DFT results

According to rigid-ion Morse (force field), Ca$_4$ZnO$_5$ in No. 166 has a G$_{Hill}$ of 54.40 GPa, a polycrystalline Young's modulus (Hill) of 142.6 GPa, a c$_{11}$ of 174.7 GPa, a c$_{12}$ of 103.9 GPa, a c$_{13}$ of 91.57 GPa and a c$_{33}$ of 210.0 GPa.
According to GGA-PBEsol, Li$_2$Ag$_2$SeTe in No. 99 has a G$_{Hill}$ of 15.82 GPa, a polycrystalline Young's modulus (Hill) of 42.31 GPa, a c$_{11}$ of 80.40 GPa, a c$_{12}$ of 16.15 GPa and a c$_{13}$ of 33.11 GPa.
At the SevenNet-l3i5 (machine-learned potential) level, Zn$_2$HfSiO$_6$ in No. 146 shows a G$_{Hill}$ of 31.60 GPa, a polycrystalline Young's modulus (Hill) of 87.90 GPa, a c$_{11}$ of 286.5 GPa, a c$_{12}$ of 139.2 GPa, a c$_{13}$ of 58.35 GPa and a c$_{33}$ of 183.3 GPa.
At the PET-MAD-S 1.6 (machine-learned potential) level, LiPdIn$_2$ in No. 225 shows a G$_{Hill}$ of 30.12 GPa, a polycrystalline Young's modulus (Hill) of 79.23 GPa, a c$_{11}$ of 85.12 GPa, a c$_{12}$ of 64.74 GPa, a c$_{44}$ of 59.79 GPa and a ν$_H$ of 0.315.